Crystal & Symmetry & Case & Theory & Remark & Result \\
\hline
gas-phase ion-pair formation e⁻ + In(NEtMe)2 → In(NEtMe)⁻ + NEtMe⁺ (rearranged) + e⁻ & - & - & PBE0-D3(BJ)//ωB97X-D3(BJ) & not checked against measurements & 0 K thermochemical limit for the reaction 5.69 eV \\
a free-standing (001) film of 6 cation layers cut from tetragonal (P42/nmc) Hf0.5Zr0.5O2 & - & indexed on a 3.6 × 3.6 × 5.2 Å cell, Hf and Zr in alternate planes, at +3% biaxial strain, bare, held to its symmetry & r²SCAN+rVV10 & not checked against measurements; keeps its phase only while its symmetry is held & average cation Bader charge in cation layer 1 from the surface (averaged over both surfaces) 2.61 e; average cation Bader charge in cation layer 2 from the surface (averaged over both surfaces) 2.67 e; average cation Bader charge in cation layer 3 from the surface (averaged over both surfaces) 2.67 e \\
amorphous InGaZnO4 (cooled at 270 K/ps) & - & defect-free, quenched sample 2 & r²SCAN ΔSCF & such values missed their lab check; a learned potential made the glass & change in the average core-level separation E$_{b}$(O 1s) − E$_{b}$(In 3d) compared with the In$_{2}$O$_{3}$ crystal 0.19 eV; change in mean [BE(O 1s) − BE(Ga 2p)] vs. crystalline β-Ga$_{2}$O$_{3}$ -0.40 eV; change in the average core-level separation E$_{b}$(O 1s) − E$_{b}$(Zn 2p) compared with the ZnO crystal -0.38 eV \\
layered hexagonal phase of AlN with a scandium cation fraction of 50%, constrained to stay flat & - & ε$_{xx}$ = ε$_{yy}$ = -2% referred to the wurtzite phase's (0001) plane, one SQS realization, Al$_{24}$Sc$_{24}$N$_{48}$ & r²SCAN+rVV10 & not checked against measurements & cell parameter a 3.317 Å; c-axis length 4.536 Å \\
amorphous SiOCN with 11 at.% H (Si$_{40}$O$_{40}$N$_{18}$C$_{10}$H$_{14}$ model) & - & reaction Si-N + HF → Si-F + H-N of one molecule with one Si-N bond, for a single 1.73 Å bond selected for its low transition-state energy, attacked Si coordinated by 3 O and 1 N, leaving N by 1 H and 2 Si at 116° and 116° to that bond & r²SCAN+rVV10 & not checked against measurements; the glass is a bond-switching model & E(pre-reaction complex) − E(empty glass) − E(free molecule) -0.83 eV \\
ferroelectric LiNbO3 & R3c & interstitial Cr & r²SCAN with HSE06 band edges & a lower state may be missing; less sure for a partly filled d or f shell; an unsure finite-size correction; a charge may not be stable; the host's gap is unsure; the guest may have taken a host atom's site & (+6/+5) defect level above the top of the valence band 1.29 eV; (+6/+5) defect level below the bottom of the conduction band 3.74 eV; (+5/+4) defect level above the top of the valence band 1.43 eV; (+5/+4) defect level below the bottom of the conduction band 3.60 eV \\
silicon & - & B-vacancy complex (BSi–VSi), charge 0, Cs symmetry, local vibrational mode: the highest of 2 & r²SCAN & - & ¹¹B→¹⁰B isotope shift of the harmonic frequency for the defect's B atom 26.6 1/cm \\
gas-phase dissociative electron attachment e⁻ + Ru(CO)4(OH2) → Ru(CO)3(OH2)⁻ (as loosely held pieces) + CO & - & - & PBE0-D3(BJ)//ωB97X-D3(BJ) & not checked against measurements & 0 K thermochemical limit for the reaction -0.11 eV \\